Calculated properties

We ran HSE06 hybrid DFT on SrHgSn (P6₃mc) (-1% uniaxial deformation along [0001]) and found that its lowest optical phonon at the zone centre (negative if imaginary) is 50.22 cm⁻¹.